Simulation summary

1. EuMn6Ge5Si (Cmcm, orthorhombic): PBE+U maximum local spin moment 6.710 Bohr magnetons
2. Eu2Nd3Bi3 (P63/mcm, hexagonal): PBE+U volume 34 Å3/atom
3. Rb2Fe2Zn4O7 (P42/mnm, tetragonal): r2SCAN meta-GGA computed lowest unoccupied minus highest occupied band energy on the Brillouin-zone sampling grid (can exceed the band gap, 0 if smaller than 0.1 eV) 0.00 eV
4. hafnium titanate (P-4m2, tetragonal), same cell size and shape as HfZrO4: r2SCAN meta-GGA wavenumber of the lowest-lying optical phonon at the Brillouin zone centre (negative if imaginary) -174.1 1/cm